Calculated properties

* SnSSe (space group C2, No. 5), neutral tin vacancy (VSn), 36-atom simulation cell, with respect to the elemental phases: PET-OMAD-S+D3(BJ) (machine-learned potential) E_f 2.39 eV
* LiTaIrAl (space group F-43m, No. 216), neutral tantalum vacancy (VTa), 32-atom simulation cell, with respect to the elemental phases: r2SCAN+rVV10 E_f 3.17 eV
* Sn₇Ge₇Si₂ (space group P3m1, No. 156), neutral germanium vacancy (VGe) (site 1 of 7), 48-atom simulation cell, with respect to the elemental phases: r2SCAN (remark: doubtful) E_f 2.15 eV
* TaWSe₃Te (space group P-6m2, No. 187), neutral selenium vacancy (VSe) (site 3 of 3), 36-atom simulation cell, with respect to the elemental phases: r2SCAN+rVV10 E_f 3.88 eV
* RbMgIrCl6 (space group P312), neutral Kr interstitial, 27-atom cell, from the pure elements: PBEsol E_f 0.49 eV
* MnFe₅Pd₂ (space group Pmmm, No. 47), neutral iron vacancy (VFe) (next to 10 Fe and 4 Pd), 32-atom simulation cell, with respect to the elemental phases: PBEsol E_f 1.44 eV
* Sc3Cu2Zn (space group P-3m1), neutral Sc vacancy (next to 4 Cu and 4 Zn), 36-atom cell, from the pure elements: HSE06 (remark: doubtful: it includes the strain energy of another functional's geometry) E_f 2.34 eV
* LaAl₂Si₂ (space group I4/mmm, No. 139), neutral lanthanum vacancy (VLa), 45-atom simulation cell, with respect to the elemental phases: WC (remark: doubtful: it includes the strain energy of another functional's geometry) E_f 3.18 eV
* Zr3InN (space group Cmcm), neutral Zr vacancy (15-fold site), 30-atom cell, from the pure elements: PET-OMat-S (machine-learned potential) E_f 2.84 eV
* Na2RuF6 (space group P-31m), neutral F vacancy, 27-atom cell, from the pure elements: SevenNet-0 (machine-learned potential) E_f 3.34 eV
* MnPd₁₄Ga (space group P4/mmm, No. 123), neutral palladium vacancy (VPd) (site 5 of 5), 32-atom simulation cell, with respect to the elemental phases: HSE06 (remark: doubtful: it includes the strain energy of another functional's geometry) E_f 1.28 eV
* ReMoS3Se (space group Cm, No. 8), neutral sulfur-on-rhenium antisite (next to 6 S), 24 atoms per supercell, pure elements as reference: PET-MAD-S 1.6 (machine-learned potential) (remark: doubtful: it includes the strain energy of another functional's geometry) E_f 3.78 eV
* MoNi₈ (space group I4/mmm, No. 139), neutral nickel vacancy (VNi) (next to 2 Mo and 10 Ni), 27-site supercell, μ_Mo at the Mo-rich limit: MACE-MPA-0 (machine-learned potential) E_f 1.60 eV
* NbWIrO₉ (space group P3, No. 143), neutral oxygen self-interstitial (Oᵢ), 36-atom simulation cell, with respect to the elemental phases: PBEsol E_f 1.09 eV
* La₂Mn₃ZnGe₄ (space group P-4m2, No. 115), neutral lanthanum vacancy (VLa), 30-atom simulation cell, with respect to the elemental phases: LDA (remark: doubtful: it includes the strain energy of another functional's geometry) E_f 4.18 eV
* Ba₂ScSnO₆ (space group Fm-3m, No. 225), neutral barium vacancy (VBa), 30-atom simulation cell, with respect to the elemental phases: PET-MAD-S 1.6 (machine-learned potential) E_f 10.52 eV
* Cu₃AsS₄ (space group P-43m, No. 215), neutral antisite arsenic on the sulfur sublattice (AsS), 32-atom simulation cell, with respect to the elemental phases: MACE-MPA-0 (machine-learned potential) E_f 0.56 eV
* Zr4CO (space group Pnc2), neutral Zr vacancy (next to 2 C and 1 O), 24-atom cell, from the pure elements: r2SCAN E_f 3.96 eV
* CdSn2I6 (space group C2/m), neutral I vacancy (next to 2 Cd and 1 Sn), 27-atom cell, from the pure elements: LDA (remark: doubtful: it includes the strain energy of another functional's geometry) E_f 2.98 eV
* La₂Au₃ZnGa₄ (space group P-4m2, No. 115), neutral gallium vacancy (VGa) (site 3 of 3), 30-atom simulation cell, with respect to the elemental phases: PBEsol E_f 1.82 eV
* Ti₅In₃ (space group Cmmm, No. 65), neutral indium self-interstitial (Inᵢ), 32-site supercell, μ_In at the In-rich limit: LDA (remark: doubtful: it includes the strain energy of another functional's geometry) E_f 1.83 eV
* Hg₃Zn₂Se₅ (space group Cm, No. 8), neutral mercury vacancy (VHg) (site 1 of 3), 30-atom simulation cell, with respect to the elemental phases: HSE06 (remark: doubtful: it includes the strain energy of another functional's geometry) E_f 2.71 eV
* Sc3CoAl5 (space group Amm2), neutral Sc-on-Al antisite (6-fold site), 36-atom cell, from the pure elements: LDA (remark: doubtful: it includes the strain energy of another functional's geometry) E_f 0.68 eV
* ScCu₉Al₂ (space group C2/m, No. 12), neutral antisite copper on the aluminum sublattice (CuAl), 36-atom simulation cell, with respect to the elemental phases: HSE06 (remark: doubtful: it includes the strain energy of another functional's geometry) E_f 0.68 eV
* YAg₂Si₂ (space group I4/mmm, No. 139), neutral antisite silicon on the silver sublattice (SiAg), 25-atom simulation cell, with respect to the elemental phases: r2SCAN E_f 1.47 eV
* Pd₄Au₃Al (space group I4/mmm, No. 139), neutral antisite aluminum on the gold sublattice (AlAu) (next to 4 Al and 8 Pd), 32-atom simulation cell, with respect to the elemental phases: HSE06 (remark: doubtful: it includes the strain energy of another functional's geometry) E_f -2.52 eV
* Cr2GaSe4 (space group Fd-3m), neutral Ar interstitial, 28-atom cell, from the pure elements: r2SCAN+rVV10 (remark: doubtful: it includes the strain energy of another functional's geometry) E_f 3.05 eV
* Rh₅Ni₂ (space group I4/mmm, No. 139), neutral rhodium vacancy (VRh) (site 3 of 3), 35-site supercell, μ_Ni at the Ni-rich limit: PBEsol E_f 2.05 eV
* Zr₃CuAl₃Ge₂ (space group P-62m, No. 189), neutral aluminum vacancy (VAl), 27-atom simulation cell, with respect to the elemental phases: r2SCAN+SOC E_f 1.98 eV
* In₆P₅As (space group Pmm2, No. 25), neutral phosphorus vacancy (VP) (site 3 of 3), 24-atom simulation cell, with respect to the elemental phases: r2SCAN E_f 2.79 eV
* Ga₄PAs₂Sb (space group P-4m2, No. 115), neutral antimony vacancy (VSb), 32-atom simulation cell, with respect to the elemental phases: PBEsol E_f 2.46 eV
* Cu2SnBr6, neutral Sn-on-Cu antisite in a sheet, 36-atom cell, from the pure elements: PET-OMat-S+D3(BJ) (machine-learned potential) E_f -1.04 eV